First-principles data

Calculations on Ba3MnTi2O9 (space group P63mc) with r²SCAN+U yield a heat capacity per unit mass at constant volume and 298 K of 0.422 kJ/(kg K).